We ran HSE06 on r2SCAN geometries on an O atom (bonded to 1 In, 1 Ga and 1 Zn; 3.79 Å from the defect) at interstitial H (charge -1; as H on metal; nearest metals In at 1.8 Å, In at 2.9 Å, Zn at 3.3 Å, In at 3.4 Å and Zn at 3.5 Å) in a-InGaZnO₄ (low density, 5.24 g/cc) (remark: such values missed their lab check; a learned potential made the glass; usually not the lowest form at this charge) and found that its quadrupole coupling C_Q of ¹⁷O is 6.13 MHz.